Simulation summary

When an Iᵢ center in Ni₃Si (Pm3̄m) (another low site, I takes a site of Si and pushes that atom out, I next to 11 Ni, one Si atom moved from its own site to a site of Ni, host Ni displaced off the lattice sites, 0.20 Å from the nearest ideal Si site) is calculated with RPBE on rescaled r2SCAN geometries (remark: not checked against measurements; the lowest interstitial has a host atom off its site, which may take a high barrier to reach; the whole cell distorts with the interstitial, so it may depend much on the cell's size; the small cell strains the interstitial, raising its energy), the relative energy (above r2SCAN's most stable site, which has I next to 12 Ni, host Ni/Si displaced off the lattice sites; without zero-point energy) is 0.10 eV.
We ran RPBE on rescaled r2SCAN geometries on an Oᵢ center in Ta₂C (P3̄m1) (a further low-energy site, O surrounded by 6 Ta and 2 C, offset 2.17 Å from the closest undisplaced Ta position) (remark: not checked against measurements) and found that its relative energy (above r2SCAN's most stable site, which has O next to 4 Ta; without zero-point energy) is 0.12 eV.